According to SCAN+rVV10, a neutral H interstitial in CsHSe (space group R3m) (36-atom cell, from the pure elements) (remark: doubtful: it includes the strain energy of another functional's geometry) has a defect formation enthalpy ΔHf of 1.21 eV.

According to DFT-PBEsol, Zr2CuGe4 (space group Cmcm) has a volume of 16.8 Å^3/atom.

According to DFT-r2SCAN, triclinic Ag2NiCo2Rh (space group P1) (remark: doubtful: the reference from which the result counts may be unsound) has an enthalpy of mixing ΔH_mix from the Cm end members RhCo3Ag2 and RhNi3Ag2 of -1.139 meV per atom.

At the PBEsol+U level, the Nb_Mo defect in hexagonal Mo3Ni2O8 (space group P6_3mc) (1 in 6) shows a highest spin moment of any atom of 1.804 Bohr magnetons.

According to DFT-r2SCAN, the neutral v_N defect (site 2 of 3) in rhombohedral CrTi3CN3 (space group R3m) (32-atom cell) has a DOS near EF (about ±0.4 eV) of 0.308 states/eV per atom, a spin polarization near the Fermi level of -17.73 %, a total spin magnetic moment of the cell of 8.582 Bohr magnetons and a highest spin moment of any atom of 2.573 Bohr magnetons.

At the N12 level, the neutral Li_i defect in orthorhombic ZnRb2Ge (space group Cmcm) (32-atom cell) (remark: doubtful) shows a total spin magnetic moment of the cell of 0.249 Bohr magnetons and a highest spin moment of any atom of 0.012 Bohr magnetons.

At the DFT-PBEsol level, a neutral Mo-on-Ir antisite in ZrTiMoIr (space group F-43m) (32-atom cell) shows a DOS near EF (about ±0.4 eV) of 0.767 states/eV per atom.

According to DFT-r2SCAN, the neutral v_S defect (next to 3 Li, 2 Mn and 1 Sc) in monoclinic MnScLi2S4 (space group P2/m) (32-atom cell, from the pure elements) has a defect formation enthalpy ΔHf of 1.17 eV.

At the AM05 level, a neutral Fe-on-Co antisite in FeCo2S4 (space group I41/amd) (28-atom cell) shows a DOS near EF (about ±0.4 eV) of 0.805 states/eV per atom.

According to DFT-r2SCAN, monoclinic Ni4Ti2Hf2SiGe3 (space group Cm) (remark: doubtful) has a CBM effective mass of 0.79 m_e.

At the DFT-HSE06 level, the (010) surface of monoclinic K2S2O5 (space group P2_1/m) (12.3 Å film) shows an avg. NN distance rNN of 1.748 Å, a height difference between the highest and lowest nuclei in the film of 11.58 Å and a shortest nearest-neighbor distance of 1.457 Å.

According to DFT-r2SCAN, the (100) surface of orthorhombic Cu2GeSe2Te (space group Imm2) (8.1 Å film) has an electron affinity of 4.88 eV.

According to r2SCAN+D4, monoclinic Ga4InAgTe8 (space group C2) (remark: doubtful: it includes the strain energy of another functional's geometry) has a ΔHf of -0.38 eV/atom.

According to r2SCAN+D3(BJ), the Ge_As defect in monoclinic InNaK2As2 (space group C2/c) (1 in 8) has a total spin magnetic moment of the cell of 1 Bohr magnetons and a highest spin moment of any atom of 0.279 Bohr magnetons.

At the DFT-PBEsol level, the Li_Na defect in orthorhombic NaC (space group Immm) (1 in 16) shows a substitution energy of -0.20 eV.

According to DFT-r2SCAN, the (001) surface of orthorhombic InZnSr3 (space group Cmcm) (8.5 Å film) has an E_surf of 0.54 J m⁻².

At the DFT (LDA) level, a neutral H vacancy (site 2 of 2) in Mg2CoH5 (space group P4/nmm) (32-atom cell, from the pure elements) (remark: doubtful: it includes the strain energy of another functional's geometry) shows a defect formation enthalpy ΔHf of 1.37 eV.

At the DFT-PBEsol level, the (100) surface of triclinic Zn3Sb2 (space group P-1) (4.2 Å film) shows an ionization energy of 4.34 eV.

At the DFT-PBEsol level, the (010) surface of orthorhombic Pt6Ge3Si (space group Amm2) (7.0 Å film) shows a DOS near EF (about ±0.2 eV) of 0.485 states/eV per atom.

According to DFT-PBEsol, tetragonal Ag2BaSb2 (space group P4/nmm) (remark: without LO-TO splitting) has a maximum zone-center phonon frequency (no LO-TO splitting) of 168 1/cm.

According to DFT-HSE06, monoclinic Ga2Pt2YSr (space group C2/m) has a DOS near EF (about ±0.4 eV) of 0.496 states/eV per atom.

According to DFT-PBEsol, the Sn_Tl defect in cubic Tl2MoNaF6 (space group Fm-3m) (1 in 8) (remark: doubtful: the cells may differ in a second way, such as a distortion that only some of them made, so their differences needn't come from the stated change) has a doped-site bond distance d_avg, averaged over the 12 nearest neighbours of 2.926 Å.

According to DFT-r2SCAN, the neutral Zn_Sn defect in monoclinic SnZnCu2O4 (space group C2/m) (32-atom cell) has a mean radial shift ⟨Δr⟩ of the defect's first neighbours (negative if inward) of 0.056 Å and a maximum displacement of a host atom from its unrelaxed position of 0.081 Å.

According to DFT-PBEsol, TiAl2 (space group I41/amd) has a DOS near EF (about ±0.4 eV) of 0.456 states/eV per atom.